compound & space group & system & theory & work function [eV] \\
\hline
CaRuIrSi$_{2}$(100) surface & I$\bar{4}$m2, No. 119 & 4.1-Å-thick slab & v2-sregTM & 4.27 \\
ordered Mg$_{2}$PtIn$_{0.5}$Al$_{0.5}$(11$\bar{2}$0) surface & P$\bar{6}$m2, No. 187 & 9.0-Å-thick slab & HSEsol & 4.23 \\